formula  space group  case  theory  result
AgAsS2  R-3  gap: HSE06  the Bethe-Salpeter equation (on r2SCAN's bands)  Bethe-Salpeter binding energy E_b of the first singlet exciton 0.157 eV; energy of the first non-dark singlet exciton relative to the lowest singlet 37 meV; singlet–triplet exchange splitting of the lowest exciton 44.6 meV
F56I8SnXe7  C2/m  gap: HSE06  the Bethe-Salpeter equation (on r2SCAN's bands)  Bethe-Salpeter binding energy E_b of the first singlet exciton 2.097 eV; total oscillator strength of the first bright excitonic transition 0.17 per nm³; oscillator strength f of the lowest-energy bright exciton, maximized over light polarization 0.5 per nm³; singlet–triplet exchange splitting of the lowest exciton 778.8 meV
α-Y2Si2O7  P-1  gap: HSE06  the Bethe-Salpeter equation (on r2SCAN's bands)  Bethe-Salpeter binding energy E_b of the first singlet exciton 1.062 eV; E(first bright exciton) − E(S_1) 393 meV; energy of the first non-dark singlet exciton relative to the lowest singlet 0.000 meV; total oscillator strength of the first bright excitonic transition 0.33 per nm³; oscillator strength f of the lowest-energy bright exciton, maximized over light polarization 1.0 per nm³; singlet–triplet exchange splitting of the lowest exciton 42.7 meV
Li2MgO4Zr  I-4m2  gap: HSE06  the Bethe-Salpeter equation (on r2SCAN's bands)  Bethe-Salpeter binding energy E_b of the first singlet exciton 0.599 eV; E(first bright exciton) − E(S_1) 432 meV; energy of the first non-dark singlet exciton relative to the lowest singlet 432 meV; singlet–triplet exchange splitting of the lowest exciton 10.1 meV
tellurium tetrafluoride  P2_12_12_1  gap: HSE06  the Bethe-Salpeter equation (on r2SCAN's bands)  Bethe-Salpeter binding energy E_b of the first singlet exciton 1.599 eV; E(first bright exciton) − E(S_1) 0.000 meV; energy of the first non-dark singlet exciton relative to the lowest singlet 0.000 meV; total oscillator strength of the first bright excitonic transition 3.45 per nm³; oscillator strength f of the lowest-energy bright exciton, maximized over light polarization 10.3 per nm³; singlet–triplet exchange splitting of the lowest exciton 1050.1 meV
O60PbTi24Zn11  Imm2  gap: HSE06  the Bethe-Salpeter equation (on r2SCAN's bands)  Bethe-Salpeter binding energy E_b of the first singlet exciton 0.874 eV; singlet–triplet exchange splitting of the lowest exciton 78.0 meV
Li2SiOS2  Cmc21  -  the Bethe-Salpeter equation (on r2SCAN's bands)  Bethe-Salpeter binding energy E_b of the first singlet exciton 0.743 eV; E(first bright exciton) − E(S_1) 359 meV; energy of the first non-dark singlet exciton relative to the lowest singlet 359 meV; total oscillator strength of the first bright excitonic transition 0.20 per nm³; oscillator strength f of the lowest-energy bright exciton, maximized over light polarization 0.6 per nm³; singlet–triplet exchange splitting of the lowest exciton 267.3 meV